crystal	symmetry	theory	BSE energy of the first d-d exciton [eV]
Na$_3$MnF$_6$	P2$_1$/c	the spin-polarised Bethe-Salpeter equation (on G0W0's levels from HSE06)	0.58
TcH$_8$As$_4$O$_{16}$	P$\bar{1}$	the spin-polarised Bethe-Salpeter equation (on G0W0's levels from HSE06)	3.00